First-principles data

According to DFT (r2SCAN), Zr3Rh6Fe2Co (C2/m) (remark: not the ground state) has a magnetic moment per atom of 0.84 μ_B/atom.
According to PBEsol+DMFT, W2MoAl (P42/mmc) has a calculated E_gap of 0.00 eV.